First-principles data

the gas-phase dissociative ionization e⁻ + SnMe3(SiMe3) → SnMe2(SiMe3) + CH3⁺ + 2 e⁻ was studied in B2GP-PLYP-D3(BJ)//ωB97X-D3(BJ) (remark: not checked against measurements), where its thermochemical threshold energy at 0 K equals 12.59 eV. dissociative electron capture by gaseous TiCl2(OH) to give TiCl(OH)⁻ and atomic chlorine was studied in B2GP-PLYP-D3(BJ)//ωB97X-D3(BJ) (remark: not checked against measurements; spin-contaminated), where its thermochemical threshold energy at 0 K equals 3.96 eV. Within r²SCAN-D4//ωB97X-D3(BJ), the gas-phase reaction e + IrBr → Ir⁺ + Br + 2e (remark: not checked against measurements; includes a large, rough spin-orbit shift; a ground state's spin is unsure) is found to have a thermochemical threshold energy at 0 K of 12.08 eV. Within r²SCAN-D4//ωB97X-D3(BJ), the gas-phase dissociative ionization e⁻ + MoMeF3 → MoMeF2⁺ + F + 2 e⁻ (remark: not checked against measurements) is found to have a thermochemical threshold energy at 0 K of 13.52 eV. the reaction SiF4(NH3)(g) + e⁻ → SiF4⁻(g) + NH3(g) was studied in CCSD(T)//ωB97X-D3(BJ) (remark: not checked against measurements), where its thermochemical threshold energy at 0 K equals 0.77 eV. Within r²SCAN-D4//ωB97X-D3(BJ), dissociative electron capture by gaseous SnF2I to give SnFI⁻ and atomic fluorine (remark: not checked against measurements) is found to have a thermochemical threshold energy at 0 K of 1.54 eV. the gas-phase dissociative ionization e⁻ + AlMe2Ph → AlMePh⁺ + CH3 + 2 e⁻ was studied in r²SCAN-D4//ωB97X-D3(BJ) (remark: not checked against measurements), where its thermochemical threshold energy at 0 K equals 9.46 eV. the gas-phase dissociative ionization e⁻ + phenol → OPh + H⁺ + 2 e⁻ was studied in B2GP-PLYP-D3(BJ)//ωB97X-D3(BJ) (remark: this method's mean absolute error is over its lab check's limit; spin-contaminated), where its thermochemical threshold energy at 0 K equals 17.35 eV. the gas-phase dissociative electron attachment e⁻ + NEtMe → C2H5⁻ + NMe (parent molecule: ethylmethylaminyl radical) was studied in r²SCAN-D4//ωB97X-D3(BJ) (remark: not checked against measurements), where its thermochemical threshold energy at 0 K equals 3.31 eV. the gas-phase dissociative ionization e⁻ + SiMe2Et → SiMe2⁺ + C2H5 + 2 e⁻ was studied in B2GP-PLYP-D3(BJ)//ωB97X-D3(BJ) (remark: not checked against measurements), where its thermochemical threshold energy at 0 K equals 10.15 eV. the gas-phase ion-pair formation e⁻ + HfF4(thf) → HfF3(thf)⁺ + F⁻ + e⁻ (thf: tetrahydrofuran) was studied in r²SCAN-D4//ωB97X-D3(BJ) (remark: not checked against measurements), where its thermochemical threshold energy at 0 K equals 9.05 eV. the gas-phase dissociative ionization e⁻ + NMe2 → MeN=CH2 + H⁺ + 2 e⁻ (parent molecule: dimethylaminyl radical) was studied in CCSD(T)//ωB97X-D3(BJ) (remark: not checked against measurements), where its thermochemical threshold energy at 0 K equals 15.00 eV. the electron-impact fragmentation of PI2 gas into the cation PI⁺ and the atomic anion I⁻ was studied in ωB97M-V//ωB97X-D3(BJ) (remark: not checked against measurements), where its thermochemical threshold energy at 0 K equals 7.62 eV. Within CCSD(T)//ωB97X-D3(BJ), the gas-phase dissociative ionization e⁻ + CHFBrI → CHBrI + F⁺ + 2 e⁻ is found to have a thermochemical threshold energy at 0 K of 21.80 eV. Within B2GP-PLYP-D3(BJ)//ωB97X-D3(BJ), the reaction WSCl2(g) + e⁻ → WCl2(g) + S⁻(g) (remark: not checked against measurements; a ground state's spin is unsure) is found to have a thermochemical threshold energy at 0 K of 3.76 eV. the gas-phase dissociative electron attachment e⁻ + NbO(OMe)3 → NbO(OMe)2 + OCH3⁻ was studied in PBE0-D3(BJ)//ωB97X-D3(BJ) (remark: not checked against measurements), where its thermochemical threshold energy at 0 K equals 3.06 eV.